First-principles data

ωB97M-V on a saddle from the learned potential OrbMol-v2 gives the gas-phase protolysis Ru(C2H5)Cp(CO)2 + HCOOH → Ru(HCOO)Cp(CO)2 + C2H6 (remark: not checked against measurements; DFT didn't confirm this saddle) a relative electronic energy of the singlet TS for step 2 of 2 (separated reactants taken as zero) of 100.2 kJ/mol.